aqueous cleavage of the Ga-N bond of [Ga(OH)3-NH2]⁻ (a cluster model of GaN in an alkali) by F⁻, 3 additional explicit water molecules, 1 M etchant, pathway in which the metal first binds the incoming group by ωB97M-V/C-PCM//B3LYP-D4 (remark: this method missed its lab check; the change with temperature is unreliable; continuum solvation is poor at so high a charge; the metal has fewer neighbors than in many solids, so may react far more easily than its film; the metal may hold too few waters; ωB97M-V's barriers on metals are below measured ones) => log10 of the Eyring rate per bond in s⁻¹ (80 °C, 1 mol/L of etchant) 3.6
C (carbon) (space group Fd-3m), uniaxial strain εzz, z ⊥ (110), εxx = εyy = εxy = 0 by RPBE => true tensile stress (at 18% tensile strain) 104.5 GPa
the gas-phase reaction Zr(SiMe3)(NMe2)3 → Zr(NMe2)3 + SiMe3 by PBE0-D3(BJ) (remark: not checked against measurements) => bond dissociation enthalpy at 298 K 255.0 kJ/mol, reaction entropy at 298 K and 1 bar 187 J/(mol K)
solid Zn(tmeda)(C3F5O2)(Et) (C3F5O2 has SMILES O=C([O-])C(F)(F)C(F)(F)F), molecular solid, P21/c, 4 f.u. per primitive cell by r2SCAN+rVV10//rev-vdW-DF2 (remark: the same calculation in rev-vdW-DF2 missed its lab check on differences between like compounds) => static sublimation energy (no vibrations) 137.3 kJ/mol, sublimation enthalpy at 298 K (estimated as the static energy minus 2RT) 132.4 kJ/mol
AlHCl2* on Ru(0001) by detailed balance with unit sticking on rev-vdW-DF2 (remark: this method missed its lab check on binding energies) => log10 of the desorption rate constant in s⁻¹ (200 °C) -13.8, log10 of the desorption rate constant in s⁻¹ (300 °C) -8.5, log10 of the desorption rate constant in s⁻¹ (400 °C) -4.9
the reaction Mo(CO)2* → Mo(CO)* + CO* on Mo(110) precovered with 10.7 N per nm², 1.12 nm² cell by optB88-vdW//rev-vdW-DF2 (remark: this method puts whole depositions too far uphill; the surface itself rearranges; the layer has a lower arrangement that the search missed) => reaction energy (each species adsorbed separately) -0.48 eV
AlSb (space group F-43m), S on Sb's site by r2SCAN+rVV10 => unpaired electrons (charge +1) 0.0, unpaired electrons (charge 0) 1, local moment on the S atom (charge 0, in its PAW sphere) 0.05 μB
amorphous 1:3:2 indium-gallium-zinc oxide, Ga atom (bonded to 5 O at 1.87 to 2.00 Å) (the higher in coupling of 2 such), quenched sample no. 7, free of defects by r²SCAN (remark: such values missed their lab check; a learned potential made the glass) => quadrupole coupling C_Q of ⁷¹Ga -7.4 MHz, field-gradient asymmetry η 0.75
reaction Co(tmeda)Cl2* + Al(N(CH3)2)2* → Co(tmeda)Cl* + Al(N(CH3)2)2Cl* on Al/Co-terminated CoAl(110), tmeda: tetramethylethylenediamine by rev-vdW-DF2 (remark: this method missed its lab check; close to its periodic image, so may depend on the cell's size; only an estimate, as no saddle converged) => activation barrier from the separately adsorbed reactants 0.61 eV
dried amorphous SiO2, with strained, exposed Si and 1.4 free OH per nm², C atom (bonded to H and 2 C; one of 4 alike) of intact adsorbed benzotriazole, coverage 0.69 per nm² by PBEsol ΔSCF on r2SCAN+rVV10 geometries (remark: its lab check passed, but had no case like this; one small patch, and a learned potential made the glass; the surface is metastable, as it has a lower form) => core-level C 1s binding energy (from the vacuum level of the adsorbate-free surface, calibrated to one measured line) 291.40 eV
Os3Sn7 (space group Im-3m), r2SCAN structure by PBEsol + Boltzmann transport with a constant mean free path (remark: the same calculation in r2SCAN missed its lab check) => apparent carrier density from the size of the mean Hall coefficient at 295 K 0.561 ×10²² cm⁻³, Hall mobility at 295 K per nm of mean free path 4.68 cm²/(V s)
InGaZnO4 (amorphous), O vacancy holding one H (charge 0; as H on metal; the missing O was bonded to 1 In and 3 Zn; nearest metals Zn at 1.7 Å, Zn at 1.9 Å, Zn at 2.6 Å, In at 2.7 Å and Ga at 3.2 Å) by HSE06 (remark: not checked against measurements; a learned potential made the glass) => energy relative to the mean of the two neighbouring charge states (positive if this form is never stable) 0.91 eV
B20 CoSi(001) / 7 atomic planes of N-terminated rock-salt TaN(111) / B20 CoSi(001) junction, bottom layer first, near-coincidence cell with 5, 12 and 5 surface unit cells, strain no more than 2.7%, twist angles between neighbouring crystals' close-packed directions θ1 = 7°, θ2 = 7° by RPBE (remark: the same calculation in r2SCAN missed its lab check; an idealized interface; a layer is distorted or partly rebuilt; a small or negative work is unsure; a lower structure may exist) => work of adhesion (between the lower CoSi and the TaN) 0.08 J/m², work of adhesion (between the TaN and the upper CoSi) 0.99 J/m²
Ge-doped rutile TiO2 (1 Ge replacing Ti in 8 formula units), C2/m phase in a (110) film, misfit strain um = -2%, referred to ideal rutile axes a ≤ b by PBEsol on r2SCAN+rVV10 geometries (remark: this method missed its lab check; for one orientation of the dopants) => optical permittivity along a 6.55, optical permittivity along b 6.55, optical permittivity along c 7.83
bond scission of adsorbed CH3OH that gives CH3O* and H* on tungsten (110) by harmonic transition-state theory on optB88-vdW//rev-vdW-DF2 (remark: the same calculation in rev-vdW-DF2 missed its lab check on barriers) => log10 of the forward rate constant in s⁻¹ (200 °C) 10.3, log10 of the forward rate constant in s⁻¹ (300 °C) 10.7, log10 of the forward rate constant in s⁻¹ (400 °C) 11.0, log10 of the backward rate constant in s⁻¹ (300 °C, per site at unit coverages) -2.2, log10 of the reaction probability per collision from the gas (300 °C) 0.0
H3PO4-assisted hydrolysis of the Si–O bond in the SiO2 cluster model Si(OSiH3)2(OCH3)-OSiH3 in aqueous solution, plus 3 explicit H2O, etchant conc. 1 M, proceeding associatively by ωB97M-V/SMD//B3LYP-D4 (remark: this method missed its lab check) => electronic energy of the reactant complex relative to the separated reactants -40.2 kJ/mol, electronic energy of the first transition state relative to the separated reactants (Si-O forms) -3.0 kJ/mol, electronic energy of the first intermediate relative to the separated reactants (adduct) -8.6 kJ/mol, electronic energy of the second transition state relative to the separated reactants (H transfer) 25.8 kJ/mol, electronic energy of the second intermediate relative to the separated reactants (adduct) 20.4 kJ/mol, electronic energy of the third transition state relative to the separated reactants (H transfer) 23.5 kJ/mol
O-vacancy defect with 2 added H near the interface of amorphous SiO2 on amorphous InGaZnO4, model 2, 1.3 Å into the a-InGaZnO4 from interface 2 by HSE06 (remark: one site in one model; a lower structure may be missing; the passivant doesn't stay bonded at the defect; an unsure charge correction; not checked against measurements) => binding energy (positive if bound) relative to 2 free H atoms (Fermi level at the VBM of amorphous InGaZnO4) 10.42 eV, binding energy (positive if bound) relative to 2 free H atoms (Fermi level at mid-gap of amorphous InGaZnO4) 7.79 eV
C_N at the 180° domain wall parallel to (21-30) in hexagonal wurtzite AlN, IDB* inversion domain boundary, kinks every 2½ unit cells, wall step by motion of these kinks, defect charge -1, 1 defect per 123 Å² of wall by r2SCAN on r2SCAN+rVV10 geometries (remark: not checked against measurements) => barrier for the same area of wall without the defect 1.519 eV
Ni3Al (trinickel aluminide) (space group Pm-3m), one C atom captured by the Al monovacancy, nearest neighbors of C: 6 Ni by r²SCAN (remark: run without spin, though r2SCAN would give the crystal moments) => Bader charge of C -0.85 e, Bader volume of C 7.1 Å³
Co(tmeda)Cl2 adsorbed on Si-terminated CoSi2(111), tmeda: tetramethylethylenediamine by r2SCAN+rVV10//rev-vdW-DF2 (remark: the same calculation in rev-vdW-DF2 missed its lab check; some starts fell apart, so it may be short-lived) => adsorption energy (negative if bound) -1.88 eV, formation energy (against Co(s), CH4(g), NH3(g), HCl(g) and H2(g)) 3.12 eV
gas-phase reaction In(OH)3 → In(OH)2 + OH by a collision-limit estimate on PBE0-D3(BJ) (remark: not checked against measurements) => log10 of an upper bound on the high-pressure rate constant in s⁻¹ (200 °C) -18.2, log10 of an upper bound on the high-pressure rate constant in s⁻¹ (300 °C) -11.9, log10 of an upper bound on the high-pressure rate constant in s⁻¹ (400 °C) -7.5
Al (aluminum) (space group Fm-3m), substitutional Au on the Al site at the 1/2⟨110⟩ edge dislocation, dislocation with b = 1/2⟨110⟩ lying along ⟨112⟩ in the (111) slip plane, defect–image distance 9.8 Å along the line by RPBE on PBEsol geometries (remark: the same calculation in r2SCAN missed its lab check) => binding energy to the dislocation (positive if they attract) 0.12 eV
wurtzite AlN doped with 25% B on the cation sites, with the dopants aligned in continuous columns along the c axis, Al36B12N48 cell at its equilibrium lattice parameters by r²SCAN => static permittivity perpendicular to c (at fixed strain) 8.93, static permittivity along c (at fixed strain) 9.91
gas-phase dissociative ionization e⁻ + GaMe(NH2) → GaMe⁺ + NH2 + 2 e⁻ by CCSD(T)//ωB97X-D3(BJ) (remark: not checked against measurements) => thermochemical threshold energy at 0 K 9.99 eV